DFT results

Within rev-vdW-DF2, Br substituting for Se (next to 3 Mo) in WMo2S4Se2 (space group P3m1) (1 in 8) is found to have a calculated widest gap in the density of states around EF of 0.242 eV and a calculated electronic gap between occupied and empty levels of 0.000 eV.